DFT results

| Crystal | Symmetry | System | Functional | Remark | Theoretical smallest direct gap [eV] | experimental value |
|---|---|---|---|---|---|---|
| Ga2AlAs3 | Imm2, No. 44 | (001) plane strained biaxially by +2% | GLLB-SC | - | 1.347 | - |
| c-elemental silicon | - | - | rev-vdW-DF2 | - | 2.603 | smallest direct gap = 3.4 eV (diamond, approximate) |
| W2MoSi6 | C222, No. 21 | +1.5% [100] uniaxial strain | SCAN | doubtful: the gap is so narrow that the bands may be crossed or inverted | 0.687 | - |
| NaLiPNbS6 | R3, No. 146 | - | PBE0@PBE | - | 2.616 | - |
| InGaPAs | P3m1 | at 4 GPa | HSE06+D3(BJ) | - | 0.910 | - |
| zinc-blende aluminium phosphide | - | in the GaP lattice | HSE06 | - | 4.374 | unstrained AlP (zincblende, F-43m): smallest direct gap = 3.63 eV (4 K, optical) |
| wurtzite magnesium selenide | - | - | PBEsol+SOC | - | 2.422 | MgSe (zinc blende, F-43m): band gap = 4.05 eV (300 K) |
| BiSbS3 | - | atomically thin sheet | HSE06@PBE | - | 2.047 | - |
| Hf3ZrO8 | Pmm2, No. 25 | - | mBJ | - | 5.644 | - |
| Ge2ZrSnO6 | R3m, No. 160 | under 6 GPa | HSE06@PBE | - | 4.217 | - |
| MgHgF4 | Cmmm, No. 65 | - | HSE06@PBE | - | 4.384 | - |
| ScInAlN3 | P3m1, No. 156 | - | GW (G₀W₀@PBE) | - | 3.156 | - |